Computed values

diffusion of Ga within the plane of the Σ3 (111)/[1$\bar{1}$0] symmetric tilt GB of FCC Cu by DFT (PBEsol) (remark: the same calculation in r2SCAN missed its lab check) => diffusion barrier of the Ga_CuV_Cu pair along [1$\bar{1}$0] 0.82 eV, diffusion barrier of the Ga_CuV_Cu pair along [11$\bar{2}$] 0.82 eV
cubic W in Im$\bar{3}$m, randomly placed Re atoms on W sites, concentration of 6.0 per 100 host sites by DFT (PBEsol) => d$_{min}$(Re–Re) 2.74 Å, minimum Re–W nearest-neighbor distance 2.70 Å, d$_{min}$(W–W) 2.69 Å
amorphous In-Ga-Zn-O (In:Ga:Zn = 2:1:3), 90 O atoms, melt-quench model no. 4, without defects by r2SCAN meta-GGA (remark: not checked against measurements; a learned potential made the glass) => mean initial-state ΔE$_{B}$(O 1s) for the 3 sites with 2 Ga + 1 Zn coordination (zero at the mean of all O sites) 0.38 eV, mean initial-state ΔE$_{B}$(O 1s) for the 3 sites with 2 In + 1 Ga coordination (zero at the mean of all O sites) -0.26 eV, mean initial-state ΔE$_{B}$(O 1s) of the 8 atoms bonded to 2 In, 1 Ga and 1 Zn (vs. mean of all O) 0.14 eV, mean initial-state ΔE$_{B}$(O 1s) for the 5 sites with 2 In + 1 Zn coordination (zero at the mean of all O sites) -0.31 eV, mean initial-state ΔE$_{B}$(O 1s) for the 15 sites with 2 In + 2 Zn coordination (zero at the mean of all O sites) -0.01 eV, mean initial-state ΔE$_{B}$(O 1s) for the 7 sites with 3 In + 1 Zn coordination (zero at the mean of all O sites) 0.08 eV
amorphous Ga-Zn oxide (Ga:Zn = 2:1), O atom (bonded to 2 Ga and 1 Zn; 2.96 Å from the defect) at an O vacancy holding two H (charge +2; as one H on metal and a hydroxyl; the missing O was bonded to 2 Ga and 2 Zn; nearest metals Ga at 1.9 Å, Zn at 1.9 Å, Ga at 2.4 Å, Zn at 2.5 Å and Zn at 3.3 Å) by LAK on r²SCAN geometries (remark: such values missed their lab check; a learned potential made the glass) => nuclear quadrupole coupling constant C_Q of ¹⁷O -5.04 MHz
AlN(0001), with NH2 on three in four of the top Al atoms and NH3 on the rest, recoil ejection of H from the surface, kick along the outward normal to the H atom, which has 1 H-N bond to the surface and is outermost, 1.00 nm² cell at 0 K, one trajectory after a recoil of 5.737 eV by r²SCAN molecular dynamics => restoring force on the hydrogen atom at t = 1.71 fs 4.86 eV/Å, restoring force on the hydrogen atom at t = 3.93 fs 4.27 eV/Å, restoring force on the hydrogen atom at t = 7.95 fs 0.99 eV/Å, restoring force on the hydrogen atom at t = 14.23 fs 0.12 eV/Å, restoring force on the hydrogen atom at t = 21.11 fs 0.06 eV/Å, restoring force on the hydrogen atom at t = 28.25 fs 0.03 eV/Å
amorphous In-Ga-Zn-O (In:Ga:Zn = 1:2:1), Ga atom (bonded to 4 O at 1.80 to 1.89 Å) (the higher in coupling of 2 such), melt-quench model no. 5, without defects by r²SCAN with semicore states (remark: such values missed their lab check; a learned potential made the glass) => ⁷¹Ga quadrupolar coupling constant C_Q 19.7 MHz
4H-SiC in P63mc, Be on Si's site next to vanadium (V, which isn't a vacancy) on Si's site, 4H polytype, charge -1, on the Si site with 4 C at 1.88 to 1.89 Å and the Si site with 4 C at 1.89 to 1.90 Å, atom: C with 1 V at 1.83 Å, 2 Si at 1.85 to 1.86 Å and 1 Be at 2.05 Å, 1.8 Å from the defect by PBEsol ΔSCF on r²SCAN geometries (remark: such values missed their lab check) => C 1s binding energy shift with respect to the corresponding site in the pristine bulk -0.88 eV, C 1s binding energy minus its site-averaged value in the defect-free lattice -0.90 eV
reaction Ir(EtCp)(cod)* → Ir(cyclo[C(CHCH3)CHCHCHCH])(cod)* + H* on Ir(111) precovered with 3.7 CO per nm², 1.61 nm² cell, cod: 1,5-cyclooctadiene by harmonic transition-state theory on RPBE//rev-vdW-DF2 (remark: any barrier to entering the layer is left out; may be too fast, as any rise to the separated fragments isn't counted) => log10 of the reactive uptake coefficient at 300 °C, excluding site blocking by the layer -17.4
reaction Ti(CH3CH(CH2)O)(CH3CH(CH3)O)* → Ti(CH3CH(CH3)O)* + CH3CH(CH2)O* on Si/Ti-terminated Ti5Si3(0001) by rev-vdW-DF2 (remark: this method puts whole depositions too far uphill; the program warned about an electronic state) => ΔE of reaction with adsorbates at infinite separation 0.44 eV
amorphous Si$_{2}$N$_{2}$O terminated by 1.7 NH$_{2}$, 3.4 OH and 3.4 NH per nm², recoil ejection of H from the surface, outward normal impulse on the hydrogen atom, bound to 1 surface oxygen atom and recessed 1.06 Å from the highest atom, 1.18 nm² simulation cell at 0 K by r2SCAN meta-GGA (remark: a learned potential made the glass) => H–O bond length to the surface before the recoil 0.96 Å, pre-recoil Bader charge Q$_{B}$ of the H that receives the kick 0.69 e, mean Bader charge ⟨q_O⟩ of its bonding partners before the recoil -1.48 e
bare Mo(110), band of the antisymmetric C-H stretch of CH3 bonded to three Mo (the higher in wavenumber of 2 such; one mode per cell) at the reacting site after the step NMe2* → NMe* + CH3* (earlier: NMe2 is adsorbed alone), 1.1 nm² cell by rev-vdW-DF2 (remark: the product may have lower forms) => bond length averaged over the stretching bonds 1.123 Å
β-Si3N4(0001) with 6.0 OH and 6.0 NH per nm², Al atom (bonded to 3 C, and to O of the surface) of intact adsorbed AlMe3, coverage 0.67 per nm² by r²SCAN on r²SCAN+rVV10 geometries (remark: the surface is metastable, as it has a lower form) => ground-state QTAIM charge of Al 2.32 e, final-state Bader charge of Al, including the core-hole charge 2.43 e, screening electrons gained by the adsorbate with the core hole (Bader count, which overstates charge transfer) 0.13
gas-phase dissociative electron attachment e⁻ + W(CO)4(thf) → W(CO)3(thf)⁻ + CO, thf: tetrahydrofuran by r²SCAN-D4//ωB97X-D3(BJ) (remark: not checked against measurements) => reaction threshold energy from thermochemistry at 0 K 1.11 eV
the reaction Ru(CH3)Cp(CO)* → Ru(CH3)(Cp)* + CO* on Ru(0001) by harmonic transition-state theory on optB88-vdW//rev-vdW-DF2 (remark: the same calculation in rev-vdW-DF2 missed its lab check on barriers; an adsorbate's ring lies on the surface, and has nearly left its metal) => log10 k$_{b}$ (s⁻¹ per site, unit coverages) at 300 °C 7.2
α-quartz O$_{2}$Si in P3$_{2}$21, Hf$_{\mathrm{Si}}$-Sn$_{\mathrm{Si}}$ pair, charge +1, spin 1/2, about C1 symmetry, nucleus: Si with 4 O at 1.60 to 1.62 Å, 4.67 Å from the atom with the most spin by HSE06 hybrid DFT => Voronoi spin population of the atom 0.000 electrons
amorphous In-Zn-O with In:Zn = 1:1, O atom (bonded to 3 In and 1 Zn; 2.58 Å from the defect) at an O vacancy with one H 2.2 Å away (charge -1; as H on metal; the missing O was bonded to 2 In and 1 Zn; the metals nearest to the vacant site are In at 1.6 Å, In at 1.8 Å, Zn at 2.3 Å, In at 3.2 Å and In at 3.3 Å) by r2SCAN meta-GGA (remark: not checked against measurements; a learned potential made the glass; the structure isn't a minimum in HSE06; it may ionize in a larger cell; metals trap two of the electrons, and in HSE06 such forms are almost never as stable as charge +1; without the cell's charged background, about 0.2 eV higher per unit of positive charge; with the core hole its sign may differ) => O 1s binding energy shift in the initial-state approximation, relative to the O mean in the pristine film -0.03 eV, initial-state oxygen 1s core-electron binding energy minus that of the same atom without the defect -0.03 eV
octafluorocyclobutane adsorbed on fluorinated anatase TiO2(101), with 5.2 terminal F and 5.2 bridging F per nm², not dissociated, surface concentration 0.86E14 cm-2 by r²SCAN+rVV10 => smallest interatomic distance between non-bonded adsorbate F and surface Ti atoms 3.42 Å
amorphous In-Ga-Zn-O (In:Ga:Zn = 1:4:1), O atom (bonded to 2 Ga and 1 Zn; 2.97 Å from the defect) at an O vacancy (charge 0; the missing O was bonded to 1 In, 2 Ga and 1 Zn; nearest metals Ga at 1.5 Å, Zn at 1.8 Å, In at 2.3 Å, Ga at 2.8 Å and Zn at 3.1 Å) by r2SCAN meta-GGA (remark: not checked against measurements; a learned potential made the glass; with the core hole its sign may differ) => O 1s binding energy shift in the initial-state approximation, relative to the O mean in the pristine film 0.28 eV, initial-state oxygen 1s core-electron binding energy minus that of the same atom without the defect 0.19 eV
cubic CTa in Fm$\bar{3}$m, S$_{\mathrm{i}}$ center, most stable site: S substituting for C with the C atom pushed out, S with 1 C and 6 Ta neighbours, C atoms relaxed off their lattice sites, H$_{2}$S as S source, H$_{2}$ released by r²SCAN+rVV10 on rescaled r²SCAN geometries (remark: not checked against measurements; the small cell strains the interstitial, raising its energy) => energy of solution ΔE$_{sol}$ (ZPE not included) 7.06 eV, ΔE$_{sol}$ (with r2SCAN ZPE correction) 7.00 eV
clean GaAs(001)-c(4×4)β, reaction Sb(CH3)3(g) → Sb(CH3)2* + CH3* (dissociative adsorption) at the two atoms of one dimer (bare As and bare As), the dimer is the middle one of its block, 1.28 nm² cell by r²SCAN+rVV10 (remark: not checked against measurements; one fragment hasn't reached its own site; other bonds change too) => reaction energy from separated reactants to product 0.30 eV
tetragonal N$_{3}$Ta$_{4}$ in I4/mmm, Sc$_{\mathrm{Ta}}$ center, NaCl-type lattice with ordered vacancies, most favourable of the nonequivalent sites by optB86b-vdW on r²SCAN geometries (remark: not checked against measurements) => Sc impurity formation energy, referenced to bulk Sc and bulk Ta -1.92 eV
zinc-blende InP in F$\bar{4}$3m, C$_{\mathrm{P}}$-P$_{\mathrm{In}}$ pair, charge -1, C3v symmetry, local vibrational mode: the 3rd highest of 6, 2-fold degenerate, in a phonon gap by PBEsol at r²SCAN's lattice (remark: its lab check passed, but had no case like this) => harmonic wavenumber for a supercell of 64 lattice sites with single-k-point sampling 241 cm-1
cubic La$_{2}$O$_{3}$, Sn$_{\mathrm{La}}$ center, Wyckoff 8a site, 6-fold coordinated by O, mean neighbour distance 2.45 Å by DD-RSH-CAM => shortest Sn–O bond length, q = +1 2.14 Å, Sn off-site displacement, q = +1 0.00 Å, shortest Sn–O bond length, q = -1 2.12 Å, Sn off-site displacement, q = -1 0.43 Å, shortest Sn–O bond length, q = -3 2.45 Å, Sn off-site displacement, q = -3 0.85 Å
amorphous In-Zn-O with In:Zn = 1:5, Zn atom (bonded to 4 O at 1.95 to 2.07 Å), melt-quench model no. 5, without defects by LAK on r²SCAN geometries (remark: such values missed their lab check; a learned potential made the glass) => C_Q(⁶⁷Zn) 26.1 MHz
amorphous In-Ga-O with In:Ga = 3:1, O atom (bonded to 2 In and 2 Ga; 2.90 Å from the defect) at an O vacancy (charge +2; the missing O was bonded to 4 In; nearest metals In at 2.5 Å, In at 2.6 Å, In at 2.7 Å, In at 2.8 Å and Ga at 2.9 Å) by HSE06 on r²SCAN geometries (remark: such values missed their lab check; a learned potential made the glass) => nuclear quadrupole coupling constant C_Q of ¹⁷O 2.81 MHz
NH$_{2}$O⁻-induced Si–Si bond breaking in water at a SiH(OH)-Si edge position of the H-passivated Si10 cage mimicking Si(100), plus 3 explicit H2O, etchant conc. 1 M, proceeding associatively by ωB97M-V/SMD//B3LYP-D4 (remark: this method missed its lab check) => ΔG$_{RC}$ relative to isolated reactants (T = 25 °C) -24.0 kJ/mol, first transition-state free energy with respect to infinitely separated reactants (silicon–oxygen bond formation and hydrogen transfer, 25 °C) 18.7 kJ/mol, ΔG of the first intermediate (adduct) vs. separated reactants at 25 °C -19.4 kJ/mol, G(TS2) − G(separated reactants) for the Si–Si bond-breaking step at 25 °C -11.9 kJ/mol, G$_{rel}$ of intermediate 2 after bond scission and attachment of a new group to the center (25 °C, reference: separated reactants) -19.0 kJ/mol, relative Gibbs energy of the third transition state (hydrogen transfer, 25 °C, separated reactants = 0) -2.8 kJ/mol
an N vacancy near the interface of Si2N2O on Si(001), 1.4 Å into the amorphous Si2N2O from interface 1, at a site bonded to 3 Si by r2SCAN meta-GGA (remark: one site in one model; shallow levels aren't counted) => equilibrium charge state for any Fermi level position in the Si gap 1 e
Si(100)-(2×1), with one F on each dimer atom, Si atom (in H8NSi3; bonded to 2 H and N, and to F of the surface) of reacted trisilylamine (split into FH8NSi3 (with F from the slab, with no bond to the surface) and H (on Si)), coverage 0.85 per nm² by r²SCAN on r²SCAN+rVV10 geometries (remark: other products may be lower) => ground-state QTAIM charge of Si 2.91 e, final-state Bader charge of Si, including the core-hole charge 2.53 e, screening electrons gained by the adsorbate with the core hole (Bader count, which overstates charge transfer) 0.18
alpha-Al$_{2}$O$_{3}$, Ru$_{\mathrm{i}}$ center, charge +3, spin 1/2, about C1 symmetry, nucleus: Ru with 6 O at 1.93 to 2.07 Å and 1 Al at 2.26 Å, part of the defect and with the most spin by r²SCAN on HSE06 geometries (remark: not checked against measurements) => e²Qq/h for ¹⁰¹Ru -177 MHz
Ta(CH$_{3}$O)$_{5}$(NH$_{2}$)* → Ta(CH$_{3}$OH)(CH$_{3}$O)$_{4}$(NH)* on the N-terminated ε-TaN(10$\bar{1}$1) surface by optB88-vdW//rev-vdW-DF2 (remark: the same calculation in rev-vdW-DF2 missed its lab check; the barrier may be far too high, as the path may not begin at the reactant's lowest pose; only an estimate, as no saddle converged) => reaction barrier measured from the adsorbed reactant 0.85 eV
amorphous InGaZnO$_{4}$ cooled from the melt at 3 K/ps, Zn atom (bonded to 4 O; 3.55 Å from the defect) at an O vacancy (charge 0; the missing O was bonded to 2 In and 1 Ga; nearest metals In at 1.4 Å, In at 2.3 Å, Ga at 2.4 Å, In at 3.1 Å and Zn at 3.2 Å) by r2SCAN meta-GGA (remark: not checked against measurements; a learned potential made the glass; with the core hole its sign may differ) => Zn 1s binding energy shift in the initial-state approximation, relative to the Zn mean in the pristine film -0.12 eV, initial-state zinc 1s core-electron binding energy minus that of the same atom without the defect 0.08 eV
gas-phase conversion of TiBr$_{4}$ to Ti(CH$_{3}$S)Br$_{3}$ via protonolysis by CH$_{3}$SH with release of HBr by PBE0-D3(BJ)//ωB97X-D3(BJ) (remark: the same calculation in ωB97M-V missed its lab check on activation energies) => enthalpy of activation at 298 K (singlet pathway, from separated reactants) 57.9 kJ/mol